Simulation summary

TiSi (Pnma), diffusion of interstitial argon, in the slowest direction, along [001]
functional: r2SCAN + harmonic transition-state theory
remark: not checked against measurements; the small cell strains the interstitial, raising its energy; the small cell strains the saddle, raising its energy; the barrier for three-dimensional diffusion is at rougher settings; one hop wasn't confirmed by a DFT saddle, so a barrier may be higher; most of the impurity would be trapped at vacancies, so a measured diffusivity would be lower
log₁₀[D(100 °C)/(m² s⁻¹)]: -34.5
log₁₀[D(400 °C)/(m² s⁻¹)]: -22.0
log₁₀[D(800 °C)/(m² s⁻¹)]: -16.3
Arrhenius activation energy E<sub>a</sub> of diffusion at 400 °C: 2.06 eV
base-10 logarithm of the Arrhenius prefactor for diffusion in m²/s at 400 °C: -6.6

Ta<sub>2</sub>C (P-3m1), diffusion of interstitial boron, in the fastest direction, within the (001) plane
functional: RPBE + harmonic transition-state theory on rescaled r2SCAN geometries and vibrations
remark: not checked against measurements; one saddle of the network is mostly a move of host atoms, with an assumed prefactor; a lower path may have been missed
log₁₀[D(100 °C)/(m² s⁻¹)]: -54.6
log₁₀[D(400 °C)/(m² s⁻¹)]: -32.8
log₁₀[D(800 °C)/(m² s⁻¹)]: -22.7
Arrhenius activation energy E<sub>a</sub> of diffusion at 400 °C: 3.61 eV
base-10 logarithm of the Arrhenius prefactor for diffusion in m²/s at 400 °C: -5.8

TiSi<sub>2</sub> (Cmcm), diffusion of interstitial iodine, at rest I takes a site of Si and pushes that atom out, in the fastest direction, along [001]
functional: RPBE + harmonic transition-state theory on rescaled r2SCAN geometries and vibrations
remark: not checked against measurements; the lowest interstitial has a host atom off its site, which may take a high barrier to reach; the small cell strains the interstitial, raising its energy; the small cell strains the saddle, raising its energy; a lower path may have been missed; most of the impurity would be trapped at vacancies, so a measured diffusivity would be lower; reaching this path from the most stable site may cost more
log₁₀[D(100 °C)/(m² s⁻¹)]: -35.3
log₁₀[D(400 °C)/(m² s⁻¹)]: -22.6
log₁₀[D(800 °C)/(m² s⁻¹)]: -16.8
Arrhenius activation energy E<sub>a</sub> of diffusion at 400 °C: 2.11 eV
base-10 logarithm of the Arrhenius prefactor for diffusion in m²/s at 400 °C: -6.9

WSi<sub>2</sub> (I4/mmm), diffusion of interstitial nitrogen, in the slowest direction, along [001]
functional: RPBE + harmonic transition-state theory on rescaled r2SCAN geometries and vibrations
remark: not checked against measurements
log₁₀[D(100 °C)/(m² s⁻¹)]: -26.6
log₁₀[D(400 °C)/(m² s⁻¹)]: -16.8
log₁₀[D(800 °C)/(m² s⁻¹)]: -12.3
Arrhenius activation energy E<sub>a</sub> of diffusion at 400 °C: 1.62 eV
base-10 logarithm of the Arrhenius prefactor for diffusion in m²/s at 400 °C: -4.7

Nb4N3 (I4/mmm), B migration by the interstitial mechanism, on the way B takes a site of N and pushes that atom out, in the fastest direction, within the (001) plane
functional: RPBE + harmonic transition-state theory on rescaled r2SCAN geometries and vibrations
remark: not checked against measurements; a lower path may have been missed
log₁₀[D(100 °C)/(m² s⁻¹)]: -63.8
log₁₀[D(400 °C)/(m² s⁻¹)]: -37.7
log₁₀[D(800 °C)/(m² s⁻¹)]: -25.5
Arrhenius activation energy E<sub>a</sub> of diffusion at 400 °C: 4.35 eV
base-10 logarithm of the Arrhenius prefactor for diffusion in m²/s at 400 °C: -5.1

IrO<sub>2</sub> (P4<sub>2</sub>/mnm), diffusion of interstitial iodine, in the slowest direction, within the (001) plane
functional: RPBE + harmonic transition-state theory on rescaled r2SCAN geometries and vibrations
remark: not checked against measurements; the small cell strains the interstitial, raising its energy; in at least one functional the barrier is too small to resolve; most of the impurity would be trapped at vacancies, so a measured diffusivity would be lower; reaching this path from the most stable site may cost more
log₁₀[D(100 °C)/(m² s⁻¹)]: -27.1
log₁₀[D(400 °C)/(m² s⁻¹)]: -17.9
log₁₀[D(800 °C)/(m² s⁻¹)]: -13.7
Arrhenius activation energy E<sub>a</sub> of diffusion at 400 °C: 1.53 eV
base-10 logarithm of the Arrhenius prefactor for diffusion in m²/s at 400 °C: -6.5

TaC (Fm-3m), diffusion of interstitial bromine, at rest Br takes a site of C and pushes that atom out
functional: PBEsol + harmonic transition-state theory on rescaled r2SCAN geometries and vibrations
remark: not checked against measurements; the small cell strains the interstitial, raising its energy; the small cell strains the saddle, raising its energy; a lower path may have been missed; most of the impurity would be trapped at vacancies, so a measured diffusivity would be lower
log₁₀[D(100 °C)/(m² s⁻¹)]: -66.5
log₁₀[D(400 °C)/(m² s⁻¹)]: -40.2
log₁₀[D(800 °C)/(m² s⁻¹)]: -28.0
Arrhenius activation energy E<sub>a</sub> of diffusion at 400 °C: 4.37 eV
base-10 logarithm of the Arrhenius prefactor for diffusion in m²/s at 400 °C: -7.5

NbB2 (P6/mmm), Cl migration by the interstitial mechanism, in the slowest direction, within the (001) plane
functional: RPBE + harmonic transition-state theory on rescaled r2SCAN geometries and vibrations
remark: not checked against measurements; the real crystal is probably full of vacancies, unlike this ideal one; the small cell strains the interstitial, raising its energy; the small cell strains the saddle, raising its energy; most of the impurity would be trapped at vacancies, so a measured diffusivity would be lower
log₁₀[D(100 °C)/(m² s⁻¹)]: -16.6
log₁₀[D(400 °C)/(m² s⁻¹)]: -12.3
log₁₀[D(800 °C)/(m² s⁻¹)]: -10.3
Arrhenius activation energy E<sub>a</sub> of diffusion at 400 °C: 0.71 eV
base-10 logarithm of the Arrhenius prefactor for diffusion in m²/s at 400 °C: -6.9

TaN (P-62m), diffusion of interstitial bromine, at rest Br takes a site of N and pushes that atom out, in the slowest direction, within the (001) plane
functional: RPBE + harmonic transition-state theory on rescaled r2SCAN geometries and vibrations
remark: not checked against measurements; the small cell strains the interstitial, raising its energy; the small cell strains the saddle, raising its energy; one saddle of the network is mostly a move of host atoms, with an assumed prefactor; a lower path may have been missed; most of the impurity would be trapped at vacancies, so a measured diffusivity would be lower
log₁₀[D(100 °C)/(m² s⁻¹)]: -64.3
log₁₀[D(400 °C)/(m² s⁻¹)]: -38.2
log₁₀[D(800 °C)/(m² s⁻¹)]: -26.1
Arrhenius activation energy E<sub>a</sub> of diffusion at 400 °C: 4.34 eV
base-10 logarithm of the Arrhenius prefactor for diffusion in m²/s at 400 °C: -5.8

WN (Pm-3m), diffusion of interstitial sulfur, at rest S takes a site of N and pushes that atom out
functional: r2SCAN + harmonic transition-state theory
remark: not checked against measurements; the lowest interstitial has a host atom off its site, which may take a high barrier to reach; in the undisturbed crystal it would dissolve less, bind to vacancies more strongly and perhaps move faster; one saddle of the network is mostly a move of host atoms, with an assumed prefactor; a lower path may have been missed; most of the impurity would be trapped at vacancies, so a measured diffusivity would be lower
log₁₀[D(100 °C)/(m² s⁻¹)]: -71.9
log₁₀[D(400 °C)/(m² s⁻¹)]: -43.0
log₁₀[D(800 °C)/(m² s⁻¹)]: -29.6
Arrhenius activation energy E<sub>a</sub> of diffusion at 400 °C: 4.81 eV
base-10 logarithm of the Arrhenius prefactor for diffusion in m²/s at 400 °C: -6.9

added hydrogen atom in amorphous Ta<sub>50</sub>Si<sub>20</sub>N<sub>30</sub>, mean over cells, no tunneling
functional: RPBE + harmonic transition-state theory on rescaled r2SCAN geometries and vibrations
remark: not checked against measurements; for H in metallic glasses such barriers are mostly above the measured ones; a learned potential made the glass; may be off by several orders of magnitude
common logarithm of the diffusion coefficient D (m² s⁻¹) at 25 °C: -22.6
common logarithm of the diffusion coefficient D (m² s⁻¹) at 100 °C: -19.3
common logarithm of the diffusion coefficient D (m² s⁻¹) at 400 °C: -13.4

Co (Fm-3m), diffusion of interstitial bromine, ferromagnetic, on the way Br takes a site of Co and pushes that atom out
functional: PBEsol + harmonic transition-state theory on rescaled RPBE geometries and vibrations
remark: not checked against measurements; the small cell strains the interstitial, raising its energy; the small cell strains the saddle, raising its energy; one saddle of the network is mostly a move of host atoms, with an assumed prefactor; most of the impurity would be trapped at vacancies, so a measured diffusivity would be lower
log₁₀[D(100 °C)/(m² s⁻¹)]: -17.8
log₁₀[D(400 °C)/(m² s⁻¹)]: -12.7
log₁₀[D(800 °C)/(m² s⁻¹)]: -10.5
Arrhenius activation energy E<sub>a</sub> of diffusion at 400 °C: 0.81 eV
base-10 logarithm of the Arrhenius prefactor for diffusion in m²/s at 400 °C: -6.6

Re (P6<sub>3</sub>/mmc), diffusion of interstitial nitrogen, in the slowest direction, within the (001) plane
functional: r2SCAN+rVV10 + harmonic transition-state theory on rescaled r2SCAN geometries and vibrations
remark: the same calculation in r2SCAN missed its lab check on diffusivities
log₁₀[D(100 °C)/(m² s⁻¹)]: -32.8
log₁₀[D(400 °C)/(m² s⁻¹)]: -20.6
log₁₀[D(800 °C)/(m² s⁻¹)]: -15.0
Arrhenius activation energy E<sub>a</sub> of diffusion at 400 °C: 2.03 eV
base-10 logarithm of the Arrhenius prefactor for diffusion in m²/s at 400 °C: -5.4

Ta (P4<sub>2</sub>/mnm), diffusion of interstitial hydrogen, no tunneling, in the fastest direction, nearly isotropic
functional: PBEsol + harmonic transition-state theory on rescaled r2SCAN geometries and vibrations
remark: the same calculation in r2SCAN missed its lab check on activation energies
log₁₀[D(100 °C)/(m² s⁻¹)]: -12.6
log₁₀[D(400 °C)/(m² s⁻¹)]: -9.7
log₁₀[D(800 °C)/(m² s⁻¹)]: -8.4
Arrhenius activation energy E<sub>a</sub> of diffusion at 400 °C: 0.47 eV
base-10 logarithm of the Arrhenius prefactor for diffusion in m²/s at 400 °C: -6.1

MoP (P-6m2), diffusion of interstitial fluorine, in the slowest direction, within the (001) plane
functional: r2SCAN + harmonic transition-state theory
remark: not checked against measurements
log₁₀[D(100 °C)/(m² s⁻¹)]: -41.2
log₁₀[D(400 °C)/(m² s⁻¹)]: -25.4
log₁₀[D(800 °C)/(m² s⁻¹)]: -18.0
Arrhenius activation energy E<sub>a</sub> of diffusion at 400 °C: 2.64 eV
base-10 logarithm of the Arrhenius prefactor for diffusion in m²/s at 400 °C: -5.6

added chlorine atom in amorphous Ta<sub>4</sub>N<sub>5</sub>, mean over cells, no tunneling
functional: PBEsol + harmonic transition-state theory on rescaled r2SCAN geometries and vibrations
remark: not checked against measurements; a most stable site has a host atom moved to another place, and a lower one may have been missed; an unconverged hop may be higher; leaves out a cell with no converged saddle; for H in metallic glasses such barriers are mostly above the measured ones; a learned potential made the glass; may be off by several orders of magnitude
common logarithm of the diffusion coefficient D (m² s⁻¹) at 25 °C: -73.6
common logarithm of the diffusion coefficient D (m² s⁻¹) at 100 °C: -60.2
common logarithm of the diffusion coefficient D (m² s⁻¹) at 400 °C: -36.4

TiC (Fm-3m), diffusion of interstitial fluorine, at rest F takes a site of C and pushes that atom out
functional: RPBE + harmonic transition-state theory on rescaled r2SCAN geometries and vibrations
remark: not checked against measurements; one saddle of the network is mostly a move of host atoms, with an assumed prefactor; a lower path may have been missed; most of the impurity would be trapped at vacancies, so a measured diffusivity would be lower
log₁₀[D(100 °C)/(m² s⁻¹)]: -60.1
log₁₀[D(400 °C)/(m² s⁻¹)]: -36.1
log₁₀[D(800 °C)/(m² s⁻¹)]: -25.0
Arrhenius activation energy E<sub>a</sub> of diffusion at 400 °C: 3.99 eV
base-10 logarithm of the Arrhenius prefactor for diffusion in m²/s at 400 °C: -6.2

Hf (P6<sub>3</sub>/mmc), diffusion of interstitial fluorine, in the fastest direction, nearly isotropic
functional: r2SCAN+rVV10 + harmonic transition-state theory on rescaled r2SCAN geometries and vibrations
remark: not checked against measurements
log₁₀[D(100 °C)/(m² s⁻¹)]: -27.2
log₁₀[D(400 °C)/(m² s⁻¹)]: -17.9
log₁₀[D(800 °C)/(m² s⁻¹)]: -13.7
Arrhenius activation energy E<sub>a</sub> of diffusion at 400 °C: 1.53 eV
base-10 logarithm of the Arrhenius prefactor for diffusion in m²/s at 400 °C: -6.5

ZrSi<sub>2</sub> (Cmcm), diffusion of interstitial boron, at rest B takes a site of Si and pushes that atom out, in the slowest direction, along [010]
functional: r2SCAN + harmonic transition-state theory
remark: not checked against measurements; one saddle of the network is mostly a move of host atoms, with an assumed prefactor; an unconverged hop may be higher; most of the impurity would be trapped at vacancies, so a measured diffusivity would be lower
log₁₀[D(100 °C)/(m² s⁻¹)]: -22.8
log₁₀[D(400 °C)/(m² s⁻¹)]: -15.4
log₁₀[D(800 °C)/(m² s⁻¹)]: -12.0
Arrhenius activation energy E<sub>a</sub> of diffusion at 400 °C: 1.23 eV
base-10 logarithm of the Arrhenius prefactor for diffusion in m²/s at 400 °C: -6.2

added nitrogen atom in amorphous Mo<sub>2</sub>C, mean over cells, no tunneling
functional: r2SCAN + harmonic transition-state theory
remark: not checked against measurements; a saddle's energy may be too low, if the glass itself settled; a most stable site has a host atom moved to another place, and a lower one may have been missed; a cell of the glass isn't fully settled; the settled glass's own saddles weren't calculated, which makes the barrier unsure; mostly host atoms move at a saddle, so the prefactor is poor; for H in metallic glasses such barriers are mostly above the measured ones; a learned potential made the glass; may be off by several orders of magnitude
common logarithm of the diffusion coefficient D (m² s⁻¹) at 25 °C: -47.8
common logarithm of the diffusion coefficient D (m² s⁻¹) at 100 °C: -39.5
common logarithm of the diffusion coefficient D (m² s⁻¹) at 400 °C: -24.9

Ta<sub>2</sub>N (P-31m), diffusion of interstitial argon, in the slowest direction, along [001]
functional: PBEsol + harmonic transition-state theory on rescaled r2SCAN geometries and vibrations
remark: not checked against measurements; the lowest interstitial has a host atom off its site, which may take a high barrier to reach; in the undisturbed crystal it would dissolve less, bind to vacancies more strongly and perhaps move faster; the small cell strains the saddle, raising its energy; most of the impurity would be trapped at vacancies, so a measured diffusivity would be lower
log₁₀[D(100 °C)/(m² s⁻¹)]: -25.4
log₁₀[D(400 °C)/(m² s⁻¹)]: -17.2
log₁₀[D(800 °C)/(m² s⁻¹)]: -13.4
Arrhenius activation energy E<sub>a</sub> of diffusion at 400 °C: 1.36 eV
base-10 logarithm of the Arrhenius prefactor for diffusion in m²/s at 400 °C: -7.0